DFT results

The recoil ejection of Hf from the surface of hydroxylated monoclinic HfO2(-111), with 2.3 terminal OH and 2.3 bridging OH per nm² (kick along the outward normal to the Hf atom, which has 6 Hf-O bonds to the surface and lies 2.28 Å below the highest atom, 1.31 nm² cell at 0 K, one trajectory after a recoil of 22.24 eV, the departing fragment being the kicked atoms with any ligands that hung on them, less any that have broken away) was studied in r2SCAN molecular dynamics (remark: may be off, as the trajectory didn't conserve energy well), where its Δz of the departing fragment at 11.8 fs equals 0.57 Å, its Δz of the departing fragment at 22.3 fs equals 1.03 Å, its Δz of the departing fragment at 34.3 fs equals 1.51 Å, its Δz of the departing fragment at 49.3 fs equals 2.02 Å, its Δz of the departing fragment at 65.8 fs equals 2.52 Å and its Δz of the departing fragment at 85.3 fs equals 3.02 Å.